{"formula": "Pt(001)/orthorhombic perovskite-structured CaZrO3(001)", "xc": "r2SCAN+rVV10", "interface distance d_int [Å]": 1.94}
{"formula": "ML α-In2Se3 (octahedral In down) in contact with Nb2CS2", "xc": "r2SCAN+rVV10 with HSE06 band edges", "remark": "this method failed a lab check: a barrier's change between two contacts, against spectra", "barrier height ΦBn [eV]": 0.400, "barrier height ΦBp [eV]": 1.14}